Q: What does ωB97M-V//r2SCAN+rVV10 give for the reaction O-[C4H12NSi]* + Hf(OtBu)4 → O-Hf(OtBu)3* + [C4H12NSi]OtBu (Hf(OtBu)4 = tetrakis(tert-butoxo)hafnium) at a full inhibitor layer of bis(dimethylamino)dimethylsilane (bound by SiMe2(NMe2)2 + H* → SiC4H12N* + C2H7N; 2.1 per nm²), less one molecule per cell, on amorphous SiO2 film surface with an areal OH density of 4.1/nm² (surface cell area 1.45 nm²) (remark: not checked against measurements; one patch of a glass that a learned potential made; the reference layer relaxed to a lower form; the slab has a lower form)?
A: The reaction energy (from the separated reactants to the adsorbed products) is -0.57 eV and the reaction energy (from the separated reactants to the separated products) is 0.10 eV.

Task: estimate the r2SCAN+rVV10//rev-vdW-DF2 result for Cl abstraction from Cp2ScCl* by AlCl3* yielding Cp2Sc* and AlCl4* on the Al/Sc termination of Al3Sc(111) (remark: this method puts whole depositions too far uphill).
Answer: reaction energy (each species adsorbed separately) 0.66 eV

Task: estimate the rev-vdW-DF2 result for the reaction of adsorbed NbF5 with adsorbed H to form adsorbed NbF4 and adsorbed HF on the Si-terminated (10-12) facet of NbSi2 (remark: this method puts whole depositions too far uphill).
Answer: reaction energy (each species adsorbed separately) 0.79 eV

Q: What does RPBE//rev-vdW-DF2 give for cyclo[C(CH2CH3)(SiCl)CHCHCHCH]* -> cyclo[C(CH2CH3)(Si)CHCHCHCH]* + Cl* on Si-terminated NiSi2(111) (remark: not checked against measurements)?
A: The reaction energy (each species adsorbed separately) is -0.04 eV.

Task: estimate the r2SCAN+rVV10//rev-vdW-DF2 result for CH3NHCH2(ads) → CH3NHCH(ads) + H(ads) on the Cu(111) surface (remark: not checked against measurements).
Answer: reaction energy (each species adsorbed separately) 0.43 eV

Q: What does r2SCAN+rVV10//rev-vdW-DF2 give for the reaction Al(N(CH3)2)(iPr-amd)* → Al(iPr-amd)* + N(CH3)2* on Al/Co-terminated CoAl(110) (iPr-amd: N,N'-diisopropylacetamidinate) (remark: this method puts whole depositions too far uphill; the slab's lower magnetic state isn't used)?
A: The reaction energy (each species adsorbed separately) is -0.06 eV.

Task: estimate the RPBE//rev-vdW-DF2 result for the reaction SiClI2* → SiI2* + Cl* on Co/Si-terminated CoSi(100) (remark: not checked against measurements).
Answer: reaction energy (each species adsorbed separately) -0.06 eV

Task: estimate the r2SCAN+rVV10//rev-vdW-DF2 result for SiF3I(ads) → SiF2I(ads) + F(ads) on Si-terminated CoSi2(111) (remark: not checked against measurements).
Answer: reaction energy (each species adsorbed separately) -0.66 eV

Q: What does rev-vdW-DF2//r2SCAN+rVV10 give for the reaction OH* + aniline → NHPh* + H2O on amorphous WO3 with 4.1 OH/nm² (model of the native oxide on W) (surface cell area 1.46 nm²) (remark: not checked against measurements; one patch of a glass that a learned potential made)?
A: The reaction energy (from the separated reactants to the separated products) is 0.01 eV and the reaction energy (from the separated reactants to the separated products, with the surface annealed) is -0.08 eV.

Q: What does rev-vdW-DF2 give for SiBrCl(ads) → SiCl(ads) + Br(ads) on Si-terminated TaSi2(10-12) (remark: not checked against measurements)?
A: The reaction energy (each species adsorbed separately) is -0.84 eV.

Q: What does rev-vdW-DF2//r2SCAN+rVV10 give for the reaction O-H* + MoO2Cl2 → O-MoO2Cl* + HCl at a full inhibitor layer of trimethoxy(propyl)silane (bound by Si(nPr)(OMe)3 + H* → SiC5H13O2* + CH4O; 2.3 per nm²), less one molecule per cell, on hydroxylated monoclinic ZrO2(-111), with 4.5 bridging OH per nm² (1.33 nm² cell) (remark: not checked against measurements)?
A: The reaction energy (from the separated reactants to the adsorbed products) is -2.04 eV and the reaction energy (from the separated reactants to the separated products) is -1.59 eV.

Q: What does r2SCAN on r2SCAN+rVV10 geometries give for the reaction P-O + H2O → P-OH + H-O of one molecule with one P-O bond in BPSG (Si28B6P4O75 model, Si:B:P = 14:3:2) (at a single typical bond 1.57 Å long, where the attacked phosphorus has 4 P–O bonds and the leaving oxygen has 1 O–P and 1 O–Si bonds 127° apart) (remark: the same calculation in r2SCAN+rVV10 missed its lab check on reaction energies; the glass is a bond-switching model)?
A: The reaction energy (from the free gas and the empty glass, negative if favourable) is -0.22 eV.

Q: What does optB88-vdW//r2SCAN+rVV10 give for the reaction Ru(EtCp)2 → C14H17Ru* + H* (by C-H scission; Ru(EtCp)2 = bis(ethylcyclopentadienyl)ruthenium) at a full inhibitor layer of diethyl sulfide (bound by Et2S → C2H5S* + C2H5*; 2.5 per nm²) on bare Ru(0001) slab (surface cell area 1.57 nm²) (remark: not checked against measurements; the inhibitors move aside, over an unknown barrier)?
A: The reaction energy (from the separated reactants to the adsorbed products) is 0.19 eV.

Task: estimate the rev-vdW-DF2//r2SCAN+rVV10 result for the reaction Ge (adatom) + Si (top layer) → Ge (top layer) + Si (adatom) (an adatom's exchange into the top layer) on clean Si0.5Ge0.5(001)-2×1, strained to the lattice of Si (−2.0%) (2.36 nm² cell) (remark: not checked against measurements; one random arrangement of the alloy).
Answer: reaction energy 0.32 eV

Task: estimate the RPBE//r2SCAN+rVV10 result for the reaction SiCl2(g) → SiCl2* (addition to dangling bonds; one Si atom bonds to the bare site) at a bare C atom on otherwise H-covered 4H-SiC(000-1) (adjacent C-H group, surface supercell of 0.98 nm²) (remark: not checked against measurements).
Answer: reaction energy (from the separated reactants to the product) -1.48 eV

Task: estimate the rev-vdW-DF2//r2SCAN+rVV10 result for the reaction O-H* + O-GaMe2* → (O)2GaMe* + CH4 (later ligand exchange; following O-H* + GaMe3 → O-GaMe2* + CH4; the grafted Ga is bonded to one O and one OH of the surface) on hydroxylated rutile SnO2(110) with 4.7 on-top OH and 4.7 bridging OH per square nanometre (1.29 nm² supercell) (remark: not checked against measurements; sensitive to the slab's thickness).
Answer: reaction energy (to the separated products, at the best site found) 0.18 eV

Q: What does HSE06-D3(BJ)//r2SCAN+rVV10 give for the reaction O-H* + MoCl5 → O-MoCl4* + HCl at a full inhibitor layer of aniline (bound by aniline + OH* → C6H6N* + H2O; 2.7 per nm²), less one molecule per cell, on amorphous MoO3 with 4.1 OH per nm² (a model of molybdenum's native oxide) (1.46 nm² cell) (remark: not checked against measurements; one patch of a glass that a learned potential made)?
A: The reaction energy (from the separated reactants to the adsorbed products) is -1.51 eV.

Task: estimate the RPBE//rev-vdW-DF2 result for the conversion of adsorbed Mo(NH2)F to adsorbed Mo(HF)(NH) on Mo/N-terminated β-Mo2N(001) (remark: this method puts whole depositions too far uphill).
Answer: reaction energy (each species adsorbed separately) 2.08 eV

Task: estimate the rev-vdW-DF2 result for the splitting of surface-bound BH2N(C(CH3)(NCH3))(CH3) into surface-bound BHN(C(CH3)(NCH3))(CH3) and one hydrogen adatom on the (0001) face of cobalt (remark: not checked against measurements).
Answer: reaction energy (each species adsorbed separately) 0.02 eV

Q: What does optB88-vdW//rev-vdW-DF2 give for the decomposition of chemisorbed or physisorbed SiClCH2CHCH2 to surface-bound SiCH2CHCH2 and Cl on Ni/Si-terminated NiSi(111) (remark: not checked against measurements; the surface itself rearranges; a pose that displaces a surface atom is lower)?
A: The reaction energy (each species adsorbed separately) is -0.15 eV.

Task: estimate the RPBE//r2SCAN+rVV10 result for the etch step HBr(g) → Br (on 1 Ti) + H (on 1 O) (HBr splitting its H-Br bond, starting over Ti and O) on bare anatase TiO2(001) (1.28 nm² cell) (remark: not checked against measurements).
Answer: reaction energy (from the separated reactants to the product) -1.69 eV

Task: estimate the r2SCAN+rVV10//rev-vdW-DF2 result for the reaction Al(dmap)I* → Al(dmap)* + I* on Al/Ni-terminated NiAl(110) (dmap: 1-dimethylamino-2-propoxide) (remark: this method puts whole depositions too far uphill).
Answer: reaction energy (each species adsorbed separately) 0.18 eV

Task: estimate the RPBE//rev-vdW-DF2 result for the reaction Mo(N(CH3)2)* + H* → Mo* + HN(CH3)2* on Mo(110) (remark: this method puts whole depositions too far uphill).
Answer: reaction energy (each species adsorbed separately) 0.41 eV

Q: What does optB88-vdW//rev-vdW-DF2 give for the SiI2* → SiI* + I* step on the Si-terminated RhSi(011) slab (MnP prototype, axes b < a < c) (remark: not checked against measurements)?
A: The reaction energy (each species adsorbed separately) is 0.04 eV.